First-principles data

Task: estimate the PBEsol (partly with r²SCAN force constants) + T-matrix result for a C interstitial in MgO (charge +4) (remark: not checked against measurements; the defect's scattering is probably a little low; a charged defect's resonance can depend on the cell's size).
Answer: lowest phonon scattering resonance frequency (sharp or broad) from phase-shift analysis 4.2 THz

Q: What does rev-vdW-DF2 give for the W(110) slab with a single Zr-for-W substitution at 4.4 Å depth (remark: this method missed its lab check on pure metals)?
A: The Zr_W defect formation energy with chemical potentials from solid Zr and solid W is -0.08 eV.

Q: What does rev-vdW-DF2 give for the band of the bend of GeH bonded to three Ge (2 modes per cell) beside the reacting site before the step AsH3(g) → AsH2* + H* (at two bonded surface atoms (bare Ge and bare Ge)) on otherwise H-saturated Ge(110) surface (1.4 nm² cell) (remark: not checked against measurements)?
A: The IR intensity per cell from the dynamic dipole normal to the surface is 1.6 km/mol.

Task: estimate the DFT-HSE06 result for Ag at the C position in Si2CN4 (Aea2) (remark: less sure for a partly filled d or f shell; the host's gap may be too narrow).
Answer: (+/0) defect level above the top of the valence band 1.44 eV, donor ionization energy (+/0) 4.34 eV, acceptor ionization energy (0/-) 2.09 eV, (0/-) defect level below the bottom of the conduction band 3.70 eV, (-/2-) defect level above the top of the valence band 2.80 eV and (-/2-) defect level below the bottom of the conduction band 2.98 eV

Q: What does ωB97M(2) with measured sublimation enthalpies give for the reaction Rh(CH2CHCH2)3(g) + 3/2 CH3OH(g) → Rh(s) + 3 CH3CHCH2(g) + 3/2 HCHO(g) (remark: the same calculation in ωB97M-V missed its lab check)?
A: The ΔH_rxn(298 K) is -0.28 eV.

Task: estimate the LAK on r²SCAN geometries result for an O atom (bonded to 1 In, 1 Ga and 1 Zn; 3.36 Å from the defect) at an O vacancy (charge +2; the missing O was bonded to 2 Ga and 1 Zn; nearest metals Ga at 1.6 Å, Ga at 2.0 Å, Zn at 2.4 Å, Ga at 3.3 Å and Zn at 3.3 Å) in amorphous oxide with a metal composition of In:Ga:Zn = 1:3:6 (remark: such values missed their lab check; a learned potential made the glass; includes a lasting rearrangement of the glass).
Answer: oxygen-17 quadrupolar coupling C_Q 3.71 MHz

Q: What does DFT-r2SCAN give for a Ga atom (bonded to 4 O; 3.22 Å from the defect) at interstitial H (charge +1; as a hydroxyl; nearest metals Ga at 2.4 Å, Ga at 2.6 Å, Zn at 2.6 Å, Ga at 2.6 Å and Zn at 3.2 Å) in amorphous Ga-Zn-O with Ga:Zn = 2:1 (remark: such values missed their lab check; a learned potential made the glass)?
A: The gallium-71 quadrupolar coupling C_Q is -12.8 MHz and the electric field gradient asymmetry parameter is 0.68.

Task: estimate the r²SCAN on r²SCAN+rVV10 geometries result for a surface Ti atom (bonded to 8 Si, and to Cl and Mo of the adsorbate; level with the adsorbate-free surface's top heavy atom; one of 2 alike) beside intact adsorbed MoCl5 on pristine (001) facet of C54-type TiSi2 (coverage 0.64 per nm²) (remark: the thin slab distorts; the surface is metastable, as it has a lower form; at best metastable, as a reacted form is lower).
Answer: ground-state Bader charge of Ti 1.36 e and atoms-in-molecules (AIM) charge on Ti with the core vacancy present and its charge counted 0.95 e

Q: What does LAK on r²SCAN geometries give for an O atom (bonded to 1 Ga and 3 Zn; to 1 Ga and 2 Zn without the defect; 3.43 Å from the defect) at interstitial H (charge -1; as a hydroxyl; nearest metals In at 2.7 Å, Zn at 2.7 Å, Ga at 2.8 Å, Zn at 2.8 Å and Zn at 3.3 Å) in amorphous oxide with a metal composition of In:Ga:Zn = 5:1:6 (remark: such values missed their lab check; a learned potential made the glass; it may ionize in a larger cell; metals trap two of the electrons, and in HSE06 such forms are almost never as stable as charge +1; the sign means little, as η is near 1)?
A: The oxygen-17 quadrupolar coupling C_Q is -2.98 MHz.

Task: estimate the DFT-r2SCAN result for an unsupported (001) film with a thickness of 3.08 nm, made of Pt2Si (I4/mmm) (21 atomic layers, both faces Si-terminated, 300 K, current along [110]) (remark: not checked against measurements).
Answer: ballistic electrical conductance per unit transverse length 14.7 G₀/nm, conductance per unit cross-section in the ballistic limit 0.369 ×10¹⁵ S/m², conductance per unit cross section relative to bulk in the ballistic limit 0.685 and CRTA conductivity divided by the bulk value at identical τ 0.532

Q: What does B3LYP-D4/C-PCM give for the first saddle point on the reaction path for Si–Ge bond rupture by HF in water-solvated Si(GeH3)(SiH3)(OH)-GeH3 (cluster model for SiGe) (3 further explicit waters, etchant at 1 mol/L, associative path; at this point: Si-F forms and 2 H transfers)?
A: The d(Si–Ge) for the bond to the leaving group is 2.404 Å, the magnitude of the unstable-mode frequency is 242 cm-1, the forming Si–F bond distance is 1.912 Å and the angle between the forming bond and the leaving-group bond is 90 °.

Task: estimate the PBEsol ΔSCF on r²SCAN+rVV10 geometries result for an N atom (in C8H24N4Ta; bonded to 2 C and Ta; N-C 1.45 to 1.46 Å, N-Ta 2.01 Å) of reacted Ta(NMe2)5 (split into C8H24N4Ta (on Al and Ru), C2H5N (on Al and Ru) and H (on Ru)) on clean RuAl(110) surface (coverage 1.00 per nm²) (remark: not checked against measurements; other products may be lower).
Answer: core-level N 1s binding-energy shift (relative to N bonded to 2 C and Ta in gaseous Ta(NMe2)5, a mean over 5 such atoms, after adding the adsorbate-free surface's work function) 0.29 eV